DFT results

Q: What does BEEF-vdW give for rhombohedral intermetallic Cr₇Fe in R3̄m?
A: The density of electronic states g(E) within roughly 0.4 eV on either side of the Fermi level is 0.976 states/eV per atom, the spin polarization ratio near the Fermi energy is 13.77 % and the largest atomic spin magnetic moment is 1.555 Bohr magnetons.

Task: estimate the OFR2 result for tetragonal intermetallic Sc₄RhAg₃ in P4/mmm.
Answer: density of electronic states g(E) within roughly 0.4 eV on either side of the Fermi level 0.806 states/eV per atom

Q: What does TM give for hexagonal intermetallic BaAu₃Ga₂ in P6/mmm?
A: The density of electronic states g(E) within roughly 0.4 eV on either side of the Fermi level is 0.451 states/eV per atom.

Q: What does r2SCAN give for a Ga_Cu center (6-fold site) in cubic titanium copper oxide (Ti₃Cu₃O) in Fd3̄m (1 out of 12)?
A: The density of electronic states g(E) within roughly 0.4 eV on either side of the Fermi level is 0.860 states/eV per atom.